DFT results

[DFT-HSE06] periclase (magnesium monoxide), Na_Mg–Ga_Mg, charge -1, spin 1/2, about C2v symmetry, nucleus: Na with 6 O at 2.21 to 2.23 Å, part of the defect, 2.89 Å from the atom with the most spin (remark: this charge is never the stable one; the isotropic part lacks core polarization): isotropic hyperfine constant A_iso of ²³Na = 2.62 MHz, b(²³Na) [A∥ = a + 2b] = 0.41 MHz
[LAK on r2SCAN geometries] amorphous In-Ga mixed oxide with a molar In-to-Ga ratio of 1:2, O atom (bonded to 2 In and 2 Ga at 2.06 to 2.23 Å), defect-free, quenched sample 5 (remark: such values missed their lab check; a learned potential made the glass): ¹⁷O quadrupolar coupling constant C_Q = 2.35 MHz
[transition-state theory on PBEsol] single Mg adatom on Si(100)-(2×1), with one OH and one H on each dimer, and every OH on the same side of the row (remark: the same calculation in r2SCAN+rVV10 missed its lab check on barriers; the adatom is only metastable, as it can react with the surface; the prefactor is assumed, and may be tenfold off): hop frequency per pathway in the easiest direction at 25 °C = 290000 s⁻¹, hop frequency per pathway in the easiest direction at 100 °C = 1.1e+07 s⁻¹, hop frequency per pathway in the easiest direction at 250 °C = 7.2e+08 s⁻¹, hop frequency per pathway in the easiest direction at 400 °C = 7.9e+09 s⁻¹
[optB88-vdW//rev-vdW-DF2] the reaction TiCpCl3* → TiCpCl2* + Cl* on Al-terminated γ-TiAl(110) precovered with 3.7 CH3CH(CH2)CH3 per nm², 1.37 nm² cell (remark: the same calculation in rev-vdW-DF2 missed its lab check on clean surfaces' barriers; the surface itself rearranges; the barrier may be too high, as the path starts above the reactants' lowest state; the layer rearranges into a higher form than its reference, and a lower one may exist; may include a further rebuilding of the surface): activation energy (Ea) relative to the adsorbed reactant state = 0.76 eV
[DFT-r2SCAN] Mg at the Ru(0001)/TiN(111) coincidence interface with N-terminated TiN, one solute atom per 1.01 nm², matched at 16:13 surface cells, rotated by 13.9°, TiN strained by 0.3% and 0.3% (remark: not checked against measurements; an idealized interface, with no sites tried inside the TiN): solute segregation energy to the free Ru fracture surface relative to a substitutional site in bulk Ru (negative if bound) = -1.68 eV
[DD-r2SCAN] monoclinic zirconium(IV) oxide, Ag_Zr, net spin 0 μB at charge -1 and 1 μB at charge -2 (remark: such values missed their lab check): free-to-bound emission linewidth at 0 K (electron capture in charge state -1) = 0.54 eV
[RPBE//rev-vdW-DF2] reaction Rh(MeCp)(chd)* + H* → Rh(chd)* + MeCpH* on Rh(111) precovered with 10.2 H per nm², 1.57 nm² cell, MeCpH: 1-methylcyclopentadiene, chd: 1,3-cyclohexadiene (remark: the path may rise further; the barrier may be too low, as DFT didn't follow the whole path; only an estimate, as no saddle converged): transition-state energy relative to the separately adsorbed reactants = 0.66 eV
[HSE06 ΔSCF on r2SCAN+rVV10 geometries] bare amorphous HfO2, surface Hf atom (bonded to 5 O, and to Br of the adsorbate; 1.7 Å below the adsorbate-free surface's top heavy atom) beside reacted HBr (split into Br (on Hf) and H (on O)), coverage 0.84 per nm² (remark: its lab check passed, but had no case like this; one small patch, and a learned potential made the glass; its calibration, in a metal, may not carry over; other products may be lower; less sure for a transition metal in a compound): binding energy Eb of the hafnium 4f7/2 level with respect to the vacuum level of the surface without adsorbates (calibrated to one measured line) = 22.05 eV
[TASK] single aluminum vacancy near the interface of fully strained Al₀.₅Ga₀.₅N on (0001)-oriented GaN, 4.1 Å into the Al0.5Ga0.5N from interface 1, the Ga face, (0001), of GaN against Al0.5Ga0.5N, at a site bonded to 4 N (remark: one site in one model; the defect moves or rebonds away from this site; not converged with the cell's size; a broken-symmetry spin state; the same calculation in HSE06 missed its lab check): effective correlation energy U_eff at charge state +2 = -0.76 eV
[DD-PBE0 on HSE06 geometries] hafnium zirconate (Pc, monoclinic), Mg_Hf–F_O, polar orthorhombic phase, Hf and Zr in alternate (001) planes, charge 0, spin 1/2, on the O site with 1 Hf and 2 Zr at a mean 2.11 Å, about C1 symmetry, nucleus: Zr with 7 O at 2.01 to 2.27 Å, 2.27 Å from the atom with the most spin (remark: this charge is never the stable one): CQ(⁹¹Zr) = -34.4 MHz, local spin population from Voronoi analysis = -0.010 electrons
[r2SCAN on HSE06 geometries] cubic diamond (carbon), O_C–O_C, charge +1, spin 1/2, about Cs symmetry, nucleus: C with 4 C at 1.53 to 1.55 Å, 2.33 Å from the atom with the most spin, mean of 2 alike: local spin population from Voronoi analysis = 0.039 electrons
[rev-vdW-DF2] 1L-SnS₂ on polar 1L-CuBiP₂S₆, √3×√3 on 1×1 cells, rotated by 30°, the polar layer strained to fit, the polar layer's dipole away from SnS2, which lies on its side without the Cu (remark: not checked against measurements): valence band offset (SnS₂ VBM minus polar-layer VBM) = -0.455 eV, E_VBM(SnS₂) − E_vac(below the polar layer) = -6.576 eV, CB offset of SnS₂ measured from the polar layer's CB edge = -0.971 eV, energy of the SnS₂ conduction band bottom minus the vacuum energy under the polar layer = -5.058 eV